Computed values

Calculations on an F atom (in F4W; bonded to W, and to Zn of the surface) of the adsorbed product of the step WF5* → WF4* + F* (earlier: WF6 dissociates at its bond to F) on bare (10-10) facet of hexagonal wurtzite ZnO (areal coverage of 0.75 per square nanometer) with r²SCAN+rVV10 (remark: the product may have lower forms) yield a F-W bond distance of 2.07 Å, a fluorine–zinc bond distance to the surface of 2.00 Å and a height above the topmost non-hydrogen atom of the adsorbate-free surface of 1.6 Å.